Computed values

- free-standing (110) slab of polar orthorhombic (Pca21) HfO2 with 8 cation layers, polar axis c, at -1.5% biaxial strain, bare: r²SCAN+rVV10 (remark: not checked against measurements; the k-mesh can miss a band edge) electron affinity (from the bulk band edge, mean of both faces) 1.18 eV
- amorphous HfF4, ligand transfer F* + Al(CH3)3 → CH3* + AlF(CH3)2, which hands CH3 to a top Hf atom (originally bonded to 6 F), 1.39 nm² cell: r²SCAN+rVV10 (remark: one site of one small amorphous model) length of the new C-Hf bond in the product 2.17 Å
- conversion of the ring species cyclo[CCCH2CH2CCCH2CH]* to cyclo[CCCH2CH2CCCHCH]* with release of H* onto Ru(0001): rev-vdW-DF2 C-H distance in the transition state (breaking bond) 1.51 Å, magnitude of the transition state's imaginary frequency (rigid slab) 907 cm-1, net Bader charge on the adsorbate in the transition state -1.18 e, zero-point correction to the forward barrier -0.18 eV
- AlBrCl(a) → AlCl(a) + Br(a) on the Al-terminated (110) face of Al3Ti: harmonic transition-state theory on optB88-vdW//rev-vdW-DF2 (remark: the same calculation in rev-vdW-DF2 missed its lab check on barriers) log10 of the forward rate constant in s⁻¹ (200 °C) 9.6, log10 of the forward rate constant in s⁻¹ (300 °C) 10.1, log10 of the forward rate constant in s⁻¹ (400 °C) 10.5, log10 of the backward rate constant in s⁻¹ (300 °C, per site at unit coverages) 12.3
- bare buckled-dimer Si(100)-p(2×2) surface, band of the symmetric C-H stretch of CH3 bonded to N (the higher in wavenumber of 2 such; one mode per cell) at the reacting site after the step Hf(NEtMe)4 → Hf(NEtMe)3* + NEtMe*, 1.2 nm² cell: r²SCAN+rVV10 (remark: the product may have lower forms) mean length of the stretching bonds 1.096 Å, Cartesian force constant between the bond's two atoms (along the bond) 29.1 eV/Å²
- amorphous mixed oxide of indium, gallium and zinc in the atomic proportions 2:1:2, Ga atom (neighbours O at 1.82, 1.86 and 1.89 Å; nearest metal Zn at 2.57 Å; 4.32 Å from the defect) with the most spin in its sphere at an O vacancy holding one H (charge 0; as H on metal; the missing O was bonded to 2 In and 2 Zn; nearest metals Zn at 1.9 Å, In at 2.1 Å, In at 2.3 Å, Zn at 2.4 Å and Ga at 2.7 Å): LAK on r²SCAN geometries (remark: not checked against measurements; a learned potential made the glass; it may ionize in a larger cell; the isotropic part lacks core polarization; this form is never the stable one in HSE06) isotropic ⁶⁹Ga hyperfine coupling 2636 MHz, principal ⁶⁹Ga hyperfine value (smallest in size) 2556 MHz, principal ⁶⁹Ga hyperfine value (middle in size) 2558 MHz, principal ⁶⁹Ga hyperfine value (largest in size) 2795 MHz
- the reaction MoO(OH)Cl2* → MoOCl2* + OH* on Mo(110): rev-vdW-DF2 (remark: this method missed its lab check; the saddle has no imaginary mode on a rigid slab; further bonds break past the saddle) activation barrier from the adsorbed reactant 0.48 eV
- one N atom replacing one O atom in amorphous In-Ga oxide (In:Ga atomic ratio 1:1), at an O site originally bonded to Ga at 1.84 Å, Ga at 1.84 Å, In at 2.18 Å: DFT-HSE06 (remark: a learned potential made the glass; not checked against measurements, and a related check on crystals missed; a single hole may be bound too weakly; one site in one model) transition level below conduction band (0/-1) 0.38 eV, transition level above valence band (0/-1) 2.42 eV
- wurtzite GaN with 16.7% Sc on the cation sublattice, stress-free, one quasi-random Ga40Sc8N48 cell: DFT-HSE06 (remark: not checked against measurements) static permittivity perpendicular to c (at fixed strain) 9.81, static permittivity along c (at fixed strain) 11.39
- Co at the Σ9 symmetric tilt GB in fcc Cu with boundary plane (221) and tilt axis [1-10], substituting for Cu, 1.3 solute atoms per nm²: DFT-r2SCAN (remark: the solute's site lies off the boundary plane) shortest Co-Cu distance 2.46 Å, expansion normal to the boundary, relative to the clean one 0.00 Å
- indium gallium oxide (amorphous, 1 In per 2 Ga), O atom (bonded to 2 In and 1 Ga; 2.03 Å from the defect) at an O vacancy (charge 0; the missing O was bonded to 4 In; nearest metals In at 1.9 Å, In at 2.1 Å, In at 2.2 Å, Ga at 3.3 Å and In at 3.6 Å): DFT-r2SCAN (remark: not checked against measurements; a learned potential made the glass; with the core hole its sign may differ) initial-state O 1s binding-energy shift (relative to its element's mean in the defect-free film) -0.21 eV, initial-state O 1s binding-energy shift (relative to the same atom without the defect) 0.17 eV
- TiN(111) fully covered by F atoms sitting where the next N layer would be, reaction F* + BuSH → SBu* + HF (BuSH = butanethiol), 0.93 nm² cell: RPBE//r²SCAN+rVV10 (remark: r2SCAN+rVV10 missed its lab check on barriers) activation barrier (from the adsorbed state) 2.01 eV, transition-state energy (relative to the separated reactants) 2.29 eV
- (0001) graphite surface, one impact of a neutral 66 eV Ar atom, incident along the normal, on a line that passes 0.70 Å from C at the top and 0.72 Å from C at the top, slab at 0 K, depths below the host's highest atom, negative above it: r²SCAN molecular dynamics (remark: one trajectory, not a mean) gain in potential energy (at 23.8 fs) 25.62 eV, gain in potential energy (at 31.4 fs) 33.47 eV, gain in potential energy (at 135.1 fs) 30.65 eV, gain in potential energy (at 305.7 fs) 22.88 eV, gain in potential energy (at 476.9 fs) 19.40 eV, gain in potential energy (at 681.1 fs) 19.00 eV
- conversion of the ring species cyclo[CH(O)CHCH2CHCHCH]* to cyclo[CH(O)CHCHCHCHCH]* with release of H* onto Ir(111): harmonic transition-state theory on rev-vdW-DF2 (remark: this method missed its lab check on barriers) log10 of the forward rate constant in s⁻¹ (200 °C) 7.7, log10 of the forward rate constant in s⁻¹ (300 °C) 8.7, log10 of the forward rate constant in s⁻¹ (400 °C) 9.4, log10 of the backward rate constant in s⁻¹ (300 °C, per site at unit coverages) 5.0
- RhSi (rhodium silicide) (Pnma, #62), O trapped at a vacancy of Si, O next to 2 Si and 1 Rh: r²SCAN+rVV10 on rescaled r²SCAN geometries (remark: not checked against measurements) binding energy of interstitial O to the vacancy (positive if they attract, without zero-point energy) 1.83 eV, binding energy of interstitial O to the vacancy (positive if they attract, with zero-point energy from r2SCAN) 1.84 eV
- bare W(110) surface, reaction H2 → H* + H*, 1.13 nm² cell: r²SCAN+rVV10 (remark: this method missed its lab check on barriers) transition-state energy (relative to the separated reactants) -0.55 eV